According to DFT-PBEsol, As1 Ga4 N2 Sb1 (space group Pmm2) has a V/N of 18.1 Å³ per atom.
According to PET-OMAD-S (machine-learned potential), tetragonal calcium titanium trioxide (space group I4/mcm) (under uniaxial strain of +0.8% in the [100] direction) has a strain energy per atom of 0.522 meV per atom and a σ_uniaxial (tensile > 0) of 1.870 GPa.
At the EAM (force field) level, Fe4 Pd1 Pt1 (space group F-43m) (+2% [001] uniaxial strain, lateral dimensions fixed) shows a strain energy per atom of 4.732 meV per atom and a σ_uniaxial (tensile > 0) of 5.992 GPa.
According to rev-vdW-DF2, 1T-titanium disulphide (space group P-3m1) (sheared by +3% between the [1-100] and [11-20] axes) has a near-Fermi-level density of states (DOS, window half-width ≈ 0.2 eV) of 0.181 states/eV per atom, an average Fermi velocity of 2.971 10⁵ m/s, a strain energy per atom of 2.964 meV per atom and a stress in shear of 1.710 GPa.